Calculated properties

At the r2SCAN level, Mg at the Σ13 (510)[001] symmetric tilt grain boundary in bcc Mo (one solute atom per 0.76 nm²) (remark: this method missed its lab check) shows a lowest segregation energy, referenced to a substitutional site in bulk Mo (negative values favour segregation) of -0.81 eV.
At the r2SCAN level, Ru segregated to the coincidence interface between Mo(001) and TiN(001) (solute occupying an Mo site 1.8 Å from the interface plane, one per 0.79 nm², surface cells matched 8:9, rotated by 45°, TiN strained -0.7% and -0.7%) (remark: not checked against measurements; an idealized interface, with no sites tried inside the TiN) shows an impurity segregation energy with respect to the substitutional position in bulk Mo (negative = attractive) of -2.03 eV.